Calculations on the (031) surface of Ni3Ga2As (Pnma) (no spin) with r2SCAN yield an electron work function of 4.50 eV.
With r2SCAN+rVV10, we obtain for WS4 (P4/mcc) a calculated density of 5.71 g/cm³, an energy above the convex hull of competing phases of 314 meV atom⁻¹, a cohesive energy of 4.38 eV atom⁻¹ and a density of states at the Fermi energy of 0.24 per eV per atom.
Calculations on MnRu (P-6m2, no. 187) with PBEsol+DMFT at 600 K with a fixed double counting, paramagnetic yield a paramagnetic DMFT band gap of 0.0 eV, a highest DMFT-calculated instantaneous local moment along the quantization axis of 2.93 Bohr magnetons and a largest long-lived local moment along one axis in paramagnetic DMFT of 2.20 Bohr magnetons.
Calculations on Mn3TaN4 (P-43m, no. 215) with r2SCAN yield a calculated density of 6.78 g/cm³, an energy above the convex hull of competing phases of 29 meV atom⁻¹, a cohesive energy of 5.39 eV atom⁻¹ and a density of states at the Fermi energy of 0.26 per eV per atom.
Calculations on MnFe2In3O9 (Cmcm, no. 63) with r2SCAN+U yield a volume of 11.8 Å^3/atom.
With r2SCAN+rVV10, we obtain for TiWO5 (P-1, no. 2) a calculated density of 6.69 g/cm³, an energy above the convex hull of competing phases of 17 meV atom⁻¹ and a cohesive energy of 6.70 eV atom⁻¹.
Calculations on MnSiO3 clinopyroxene with r2SCAN+U yield a magnetization M of 0.00 μB/atom.
Calculations on NdInVN3 (P21/c) with r2SCAN (remark: 4f moments left out) yield a magnetization M of 0.00 μB/atom.